Simulation summary

- hexagonal Hf$_{5}$GaSb$_{3}$ [P6$_{3}$/mcm], Ge substituting for Ga (Ge$_{Ga}$), 1 out of 4: r2SCAN substitution energy -0.18 eV
- tetragonal Y$_{4}$Rh$_{3}$Au [P4/mmm]: HSEsol density of states within about 0.4 eV of the Fermi level 0.438 states/eV per atom
- orthorhombic Mo$_{4}$Al$_{3}$SiGe$_{4}$ [Imm2]: r2SCAN formation energy -0.21 eV/atom
- trigonal ordered In$_{0.25}$Ga$_{0.25}$Al$_{0.5}$N [P3m1], $\mathrm{Al_{Ga}}^{0}$ center (site 1 of 2), 48 atoms per supercell, pure elements as reference: MACE-MPA-0 (machine-learned potential) formation energy -1.83 eV
- trigonal Ti$_{3}$Mo$_{3}$Ge$_{2}$Si [P31m], neutral missing Ge atom (v$_{Ge}$), 27-atom supercell, referenced to the pure elements: r2SCAN formation energy 3.13 eV
- monoclinic Rb$_{2}$CdSbH [P2$_{1}$/m]: r2SCAN electron effective mass 0.23 m_e
- orthorhombic Ti$_{2}$Ru [Cmcm]: r2SCAN-L calculated band gap 0.00 eV
- tetragonal Sr$_{4}$Bi$_{2}$O [I4/mmm]: PBEsol volume 30.8 Å³/atom
- hexagonal AlSe [P6$_{3}$mc], As substituting for Se (As$_{Se}$) (site 4 of 4), 1 out of 24: r2SCAN+D3(BJ) substitution energy 1.99 eV
- Pt$_{4}$Ni$_{4}$Ga, (100)-cut slab, about 8 Å thick, orientation given in the ordered crystal's axes, with cobalt in place of the outermost nickel: LDA work function 4.84 eV
- AuZr₄N₃ [P6₃/mmc, No. 194], S substituting for N (S(N)) (site 2 of 2), 1 in 18: HSE06 density of states within about 0.4 eV of the Fermi level 0.320 states/eV per atom
- orthorhombic Nb$_{5}$Te [Cmmm], neutral missing Te atom (v$_{Te}$), 24-atom supercell: PBEsol density of states within about 0.4 eV of the Fermi level 0.964 states/eV per atom
- tetragonal Y$_{4}$RuPt$_{3}$ [P4/mmm]: r2SCAN lattice constant a 3.455 Å, lattice constant c 13.87 Å, density 10.45 g/cm³, mean distance to the nearest neighbour 2.986 Å, shortest distance between two atoms 2.954 Å
- Ag2HgSI2 [Cmc21], (100) surface, 6.8 Å film: LDA ionization potential 6.10 eV
- monoclinic Nb$_{10}$C$_{7}$ [C2/m]: HSE06 density of states within about 0.4 eV of the Fermi level 0.320 states/eV per atom
- orthorhombic TiWMoAl$_{9}$ [Fmm2], Zn substituting for Al (Zn$_{Al}$) (next to 8 Al, 1 Mo, 1 Ti and 2 W), 1 out of 27: r2SCAN+SOC density of states within about 0.4 eV of the Fermi level 0.287 states/eV per atom
- hexagonal NaBC [P6$_{3}$/mmc], Sr substituting for Na (Sr$_{Na}$), x_Sr = 4.17%: PBEsol calculated widest gap near the Fermi level 0.600 eV, calculated gap between filled and empty levels 0.000 eV
- orthorhombic HMnNiO$_{3}$ [Cmc2$_{1}$]: r2SCAN+rVV10 calculated widest gap near the Fermi level 1.592 eV, calculated gap between filled and empty levels 1.592 eV
- orthorhombic InGaAsSb (1 1 0) surface [P222$_{1}$], 4.3 Å thick film: PBEsol surface energy 0.41 J/m2
- K2CaSn2S4 [C2/m], (100) surface, 13.0 Å film: HISS calculated band gap 1.92 eV
- monoclinic SnV$_{2}$S$_{6}$ [C2/m]: rev-vdW-DF2 magnetic moment 0.09 μB/atom
- MgVO3 [Cmcm]: PBE0-1/3 (remark: doubtful) calculated widest gap near the Fermi level 6.073 eV
- monoclinic Pb$_{2}$Sn$_{2}$HgS$_{5}$ (0 1 0) surface [Cm], 8.3 Å thick film: PBEsol ionization potential 4.63 eV
- monoclinic VMo$_{3}$Ge$_{5}$Si$_{3}$ [Pm]: r2SCAN lattice constant a 6.249 Å, lattice constant b 3.365 Å, lattice constant c 8.525 Å
- monoclinic Cd$_{2}$Zn$_{3}$S$_{5}$ (0 1 0) surface [Cm], 7.8 Å thick film: r2SCAN calculated smallest direct gap 2.538 eV
- tetragonal FeRh$_{5}$Pt$_{4}$ [P4/mmm]: PBEsol (remark: not the ground state) bulk modulus 272 GPa
- orthorhombic Mo$_{3}$W$_{5}$Cr [Imm2]: PET-OMat-S (machine-learned potential) formation energy 0.03 eV/atom
- rhombohedral Pd$_{3}$Sn$_{4}$ [R$\bar{3}$m]: PBEsol density of states within about 0.2 eV of the Fermi level 0.354 states/eV per atom
- monoclinic Pd$_{3}$Au$_{4}$Cu (0 1 0) surface [C2/m], 6.0 Å thick film: r2SCAN mean distance to the nearest neighbour 2.743 Å, distance between the film's outermost nuclei 4.077 Å, shortest distance between two atoms 2.660 Å
- orthorhombic TiTa (1 0 0) surface [Cmmm], 6.9 Å thick film: HSE12 (remark: doubtful: the cells may differ in a second way, such as a distortion that only some of them made, so their differences needn't come from the stated change) density of states within about 0.2 eV of the Fermi level 1.049 states/eV per atom
- orthorhombic CuGeO$_{3}$ [Pmma], ultrathin sheet, 1L nanosheet: HSE03 (remark: not the ground state) ionization potential 7.91 eV
- MgBeSi2As2P2 [C2]: r2SCAN mean distance from As to its 4 nearest neighbours 2.385 Å, mean distance from P to its 4 nearest neighbours 2.318 Å